Simulation summary

We ran PBEsol on r2SCAN+rVV10 geometries on ferroelectric t-PbTiO<sub>3</sub>(001) (P4mm) between (001)-oriented rhodium plates with no voltage across them (16 cation-plane slab terminated by TiO<sub>2</sub> at the bottom and PbO at the top, Rh electrodes (fcc) strained in-plane to the film, abrupt interfaces, single-domain polarization) (remark: not checked against measurements; carriers spilled into the film in r2SCAN+rVV10, so barriers and fields reflect a pinned band edge, not the interface; such voltages were far off in lab checks, mostly with the wrong sign) and found that its built-in voltage V<sub>bi</sub> (top minus bottom electron barrier, D = 0) is 0.69 V.
When a polar Pca2_1 Hf<sub>0.5</sub>Zr<sub>0.5</sub>O<sub>2</sub>(111) slab between the (0001) faces of two ruthenium electrodes shorted together (6 cation planes thick, ordered alloy, hcp Ru strained to fit the film, abrupt single-domain model, polarization counted from cubic fluorite, with Mg in place of all the outermost cations and 1 O removed for each outermost cation at its top interface) is calculated with RPBE on r2SCAN+rVV10 geometries (remark: not checked against measurements; such voltages were far off in lab checks, mostly with the wrong sign), the built-in voltage V<sub>bi</sub> (top minus bottom electron barrier, D = 0) is 0.77 V.
We ran LDA on r2SCAN+rVV10 geometries on a polar Pca2_1 HfO<sub>2</sub>(001) slab between the (110) faces of two tungsten electrodes shorted together (8 cation planes thick, bcc W strained to fit the film, abrupt single-domain model, polarization counted from cubic fluorite, with 1/2 O removed for each outermost cation at its top interface) (remark: not checked against measurements; such voltages were far off in lab checks, mostly with the wrong sign) and found that its built-in voltage V<sub>bi</sub> (top minus bottom electron barrier, D = 0) is -0.35 V.
When (001)-oriented polar orthorhombic Hf<sub>0.5</sub>Zr<sub>0.5</sub>O<sub>2</sub> (space group Pca2_1) between short-circuited tantalum-terminated TaN(111) electrodes (8 cation planes thick, ordered alloy, rock-salt TaN strained to fit the film, abrupt single-domain model, polarization counted from cubic fluorite, with 1/2 O removed and 1/2 F added for each outermost cation at its top interface) is calculated with TASK on r2SCAN+rVV10 geometries (remark: not checked against measurements; an electrode reconstructed; such voltages were far off in lab checks, mostly with the wrong sign), the built-in voltage V<sub>bi</sub> (top minus bottom electron barrier, D = 0) is 0.08 V.